First-principles data

At the r2SCAN level, an O atom (bonded to 1 Ga and 2 Zn; 3.57 Å from the defect) at interstitial H (charge -1; as a hydroxyl; nearest metals Ga at 2.5 Å, Ga at 2.7 Å, Ga at 3.1 Å, Ga at 3.3 Å and Ga at 3.3 Å) in amorphous Ga-Zn mixed oxide with a molar Ga-to-Zn ratio of 2:1 (remark: such values missed their lab check; a learned potential made the glass; metals trap two of the electrons; includes a lasting rearrangement of the glass) shows a ¹⁷O QCC (C_Q) of 5.34 MHz and an asymmetry parameter of the nuclear quadrupole interaction of 0.66.